We ran r²SCAN on monoclinic Ta6C5 (C2/m) (+1% equibiaxial strain in (001)) (remark: without LO-TO splitting) and found that its maximum zone-center phonon frequency (no LO-TO splitting) is 719 cm-1.
When hexagonal MoGeSi (P-62m) is calculated with PET-OMat-S (machine-learned potential) (remark: without LO-TO splitting), the maximum zone-center phonon frequency (no LO-TO splitting) is 386 cm-1.
We ran r²SCAN on Ba2SrAs2O8 (R-3m) (remark: without LO-TO splitting) and found that its maximum zone-center phonon frequency (no LO-TO splitting) is 875 cm-1.
When Zn4SSe2Te (P3m1) is calculated with GGA-PBEsol (remark: without LO-TO splitting), the maximum zone-center phonon frequency (no LO-TO splitting) is 315 cm-1.